## Cs2SnBr2Cl4 (space group I4/mmm), I substituting for Br, 1 in 8
DD-r2SCANH results
calculated highest occupied to lowest unoccupied eigenvalue gap: 4.548 eV

## InGaAsSb (space group P1, No. 1), neutral vacant As site (Va_As) (next to 3 Ga and 1 In), 32-site supercell
r²SCAN results
remark: doubtful: a label or description may not fit the structure that was computed
calculated highest occupied to lowest unoccupied eigenvalue gap: 0.000 eV

## Cd₄Zn₃SeTe₆ (space group R3m, No. 160), P atom occupying a Te lattice site (P_Te) (site 3 of 6), 1 of 18 replaced
r²SCAN results
calculated highest occupied to lowest unoccupied eigenvalue gap: 0.000 eV

## Ge₁₅Si (space group Fmm2, No. 42), Ga atom occupying a Ge lattice site (Ga_Ge) (site 4 of 5), 1 of 30 replaced
GFN1-xTB (tight binding) results
calculated highest occupied to lowest unoccupied eigenvalue gap: 0.000 eV

## Ga3Al5P8 (space group Amm2), neutral P vacancy (site 6 of 6), 32-atom cell
HSE results
calculated highest occupied to lowest unoccupied eigenvalue gap: 0.000 eV
largest atomic spin magnetic moment: 0.068 μ_B

## In₃NP₂ (space group P3m1, No. 156), +0.8% biaxial epitaxial strain on (0001), i.e. {111} referred to the cubic parent cell
HSE03 results
calculated highest occupied to lowest unoccupied eigenvalue gap: 0.000 eV

## Ca₃AsClBr₂ (space group P4/mmm, No. 123), neutral As on the Cl site (As_Cl), 28-site supercell
DD-RSH-CAM results
calculated highest occupied to lowest unoccupied eigenvalue gap: 0.000 eV
M_tot per cell: 2 μ_B
largest atomic spin magnetic moment: 1.001 μ_B

## Sn3Ge8Si (space group Pmm2)
LAK results
calculated highest occupied to lowest unoccupied eigenvalue gap: 0.000 eV

## CsZn₂BO₃Cl₂ (space group R32, No. 155), N atom occupying an O lattice site (N_O), 1 of 12 replaced
DSH results
calculated highest occupied to lowest unoccupied eigenvalue gap: 6.385 eV
M_tot per cell: 1 μ_B
largest atomic spin magnetic moment: 0.533 μ_B

## Cu2ZnSnSe4 (space group I-42m), Ir substituting for Cu, 1 in 8
HSE results
remark: doubtful: the moment doesn't fit the electron count, so bands are partly filled on this k-mesh
calculated highest occupied to lowest unoccupied eigenvalue gap: 0.000 eV
M_tot per cell: 1.236 μ_B
largest atomic spin magnetic moment: 0.712 μ_B

## TiSe₂, two-dimensional (2D) nanosheet
HSE results
calculated highest occupied to lowest unoccupied eigenvalue gap: 0.162 eV

## CsK₂InCl₆ (space group R3, No. 146), Ba atom occupying a K lattice site (Ba_K) (site 2 of 2), 1 of 6 replaced
DD-r2SCANH results
calculated highest occupied to lowest unoccupied eigenvalue gap: 3.447 eV
M_tot per cell: 1 μ_B
largest atomic spin magnetic moment: 0.503 μ_B

## scheelite-type BaWO₄ (space group I4₁/a, No. 88), Ru atom occupying a W lattice site (Ru_W), 1 of 8 replaced
r²SCAN results
calculated highest occupied to lowest unoccupied eigenvalue gap: 1.260 eV

## TaSe₂, Nb atom occupying a Ta lattice site (Nb_Ta) in a sheet, 1 of 12 replaced
r²SCAN results
remark: doubtful: a reported test of magnetic order or of stability may not show what is said of it
calculated highest occupied to lowest unoccupied eigenvalue gap: 0.028 eV

## In6NP4As (space group P3m1), neutral P vacancy (site 1 of 4), 36-atom cell
HSE results
calculated highest occupied to lowest unoccupied eigenvalue gap: 0.000 eV

## AgInTe₂ (space group I-42d, No. 122), Ge atom occupying an In lattice site (Ge_In), 25% Ge doping
TM results
calculated highest occupied to lowest unoccupied eigenvalue gap: 0.000 eV

## Zr₂TiGeO₈ (space group C222, No. 21), vanadium atom occupying a Ti lattice site, 1 of 4 replaced
DD-r2SCANH results
calculated highest occupied to lowest unoccupied eigenvalue gap: 4.304 eV
M_tot per cell: 1 μ_B
largest atomic spin magnetic moment: 0.841 μ_B

## V₂Sn₂S₃Se₅, neutral vacant S site (Va_S) (site 1 of 3) in a sheet, 36-site supercell
HSE results
remark: doubtful: the cells may be in different spin or electronic states, so their differences needn't come from the stated change
calculated highest occupied to lowest unoccupied eigenvalue gap: 0.886 eV

## Ga₈Se₅S₃ (space group P3m1, No. 156), Si atom occupying a Ga lattice site (Si_Ga) (site 3 of 8), 12.5% Si doping
rev-vdW-DF2 results
calculated highest occupied to lowest unoccupied eigenvalue gap: 0.000 eV

## Cd₈SeTe₇ (space group P3m1, No. 156), P atom occupying a Te lattice site (P_Te) (site 1 of 7), 1 of 21 replaced
GGA-PBEsol results
calculated highest occupied to lowest unoccupied eigenvalue gap: 0.000 eV

## cation-ordered rock-salt Li₃NbO₄, Mn atom occupying a Li lattice site (Mn_Li), 1 of 12 replaced
GW (G0W0 from r2SCAN) results
calculated highest occupied to lowest unoccupied eigenvalue gap: 1.865 eV

## In7GaAs4Sb4 (space group Pm), Si substituting for As (site 1 of 4), 1 in 8
HSE results
calculated highest occupied to lowest unoccupied eigenvalue gap: 0.000 eV

## Sb4Se3 (space group R-3m)
HSE06+D3(BJ) results
calculated highest occupied to lowest unoccupied eigenvalue gap: 0.000 eV

## Y2SSeH2 (space group P-3m1), neutral S vacancy, 24-atom cell
DD-r2SCANH results
calculated highest occupied to lowest unoccupied eigenvalue gap: 1.570 eV

## Rb₂ThSnS₄ (space group P2/m, No. 10), Sr atom occupying a Rb lattice site (Sr_Rb) (site 2 of 2), 1 of 8 replaced
HSE results
calculated highest occupied to lowest unoccupied eigenvalue gap: 0.000 eV

## Pt4S4SeTe3 (space group Cm), As substituting for S (site 1 of 3), 1 in 12
r²SCAN results
calculated highest occupied to lowest unoccupied eigenvalue gap: 0.000 eV

## BaB6 (space group Pm-3m), neutral Ba interstitial, 56-atom cell
optB88-vdW results
calculated highest occupied to lowest unoccupied eigenvalue gap: 0.000 eV

## RaCuB₂O₅ (space group C2, No. 5), Al atom occupying a Cu lattice site (Al_Cu), 20% Al doping
DD-r2SCANH results
remark: doubtful: the k-mesh, or the interpolation on it, may be too coarse
calculated highest occupied to lowest unoccupied eigenvalue gap: 0.723 eV

## rock-salt NiO, C atom occupying an O lattice site (C_O), 1 of 16 replaced
HSE results
remark: not the ground state; doubtful: the cell's symmetry or starting geometry may have kept it from a lower structure
calculated highest occupied to lowest unoccupied eigenvalue gap: 0.000 eV

## chalcopyrite AgGaS2 (space group I-42d), Ge substituting for S, 1 in 16
DD-PBE0 results
calculated highest occupied to lowest unoccupied eigenvalue gap: 0.870 eV

## rhombohedral Ba₂BiTaO₆, W atom occupying a Ba lattice site (W_Ba), 1 of 6 replaced
r2SCAN+D3(BJ) results
calculated highest occupied to lowest unoccupied eigenvalue gap: 1.024 eV

## RbHgSbSe₃ (space group P2₁/c, No. 14), In atom occupying a Hg lattice site (In_Hg), 1 of 4 replaced
MVS results
calculated highest occupied to lowest unoccupied eigenvalue gap: 0.000 eV